Computed values

r²SCAN with spin–orbit coupling gives VCaO₂ (R3̄m) a μ_orb of V (spins ∥ [−0.11 0.07 1]) of -0.025 Bohr magnetons and a μ_orb of V (spins ∥ [0.50 1 0]) of -0.022 Bohr magnetons.

r²SCAN+rVV10 gives potassium auride oxide (100) [Pm3̄m] covered by Ca₄Bi₂O(001) [I4/mmm] a work of separation W_sep of 0.97 J/m^2.

HSE06 with spin–orbit coupling predicts that Ag₃SbSe₄ (I4̄2m) has an intrinsic σ/τ at room temperature of 0.00020 ×10¹⁸ per Ω m s, an intrinsic σ/τ at 600 K of 0.045 ×10¹⁸ per Ω m s and an intrinsic σ/τ at 900 K of 0.34 ×10¹⁸ per Ω m s.

r2SCAN predicts that Cu2CdGeSe2S2 (Fmm2) has a S rms displacement from equilibrium along a, ⟨u_a²⟩^(1/2), at 298 K of 0.098 Å, a √⟨u_b²⟩ of S at 298 K of 0.102 Å and a u_rms of S along c at 298 K of 0.101 Å.

r²SCAN with spin–orbit coupling gives Zn₂NiFe (P4/mmm) a MAE/V of 0.67 MJ/m³, a magnetic anisotropy energy (MAE) of 0.20 meV per magnetic atom, an anisotropy field Ba of 2.8 T, a magnetic hardness parameter κ of 1.51 and a theoretical maximum energy product of 73 kJ/m³.

r2SCAN predicts that RuAgSr₂O₆ (R3) has an rms vibrational amplitude of silver along a single axis at T = 298 K of 0.093 Å, an rms vibrational amplitude of strontium along a single axis at T = 298 K of 0.114 Å, an rms vibrational amplitude of ruthenium along a single axis at T = 298 K of 0.081 Å and an rms vibrational amplitude of oxygen along a single axis at T = 298 K of 0.124 Å.

r²SCAN with HSE06 band edges predicts that Mn replacing vanadium (Mn(V)) in V₃BiSr₂O₁₁ (P1̄) (site 2i at 0.14 0.11 0.84) has a charge-state transition level (-2/-1) referenced to the VBM of 3.15 eV and a charge-state transition level (-2/-1) under the CBM of 0.90 eV.

HSE06 with spin–orbit coupling predicts that GaHg₂CuTe₄ (I4̄2m) has a S (undoped, 300 K) of -456 μV K⁻¹, a S (undoped, 600 K) of -250 μV K⁻¹ and a S (undoped, 900 K) of -168 μV K⁻¹.

r2SCAN predicts that the 193Ir Mössbauer spectrum of SrIr2Zn3 (P6/mmm) has an iridium quadrupole splitting Δ of -3.08 mm/s, a Vzz at the Ir nucleus of -18.4 ×10²¹ V/m² and an electric field gradient asymmetry η at the iridium nucleus of 0.73.

r2SCAN gives Ga₂Ca₃Sr₂ (C2/m) a Sr 4d PDOS at EF (states/eV/Sr atom) of 0.78, a Ca 3d PDOS at EF (states/eV/Ca atom) of 0.54, a Ga 4s PDOS at EF (states/eV/Ga atom) of 0.023 and a Ga 4p PDOS at EF (states/eV/Ga atom) of 0.89.

r2SCAN gives ZnHfN2 (P3m1) an electron polaron effective mass of 1.6 m_0.

r²SCAN+rVV10 with HSE06 band edges predicts that BiTeI on InSe has a CBM of BiTeI relative to InSe of -1.250 eV.